Calculated properties

Nd/Al co-doped CaTiO₃ perovskite (3 Nd replacing Ca and 3 Al replacing Ti per 8 f.u.), a single unstressed quasi-random cell | DFT (LDA) (remark: not checked against measurements; the perovskite cell's tilts and polarity may come from its cation order) | ΔE vs. 0.625 CaTiO₃ (perovskite) + 0.375 NdAlO₃ (perovskite): 51.4 meV per formula unit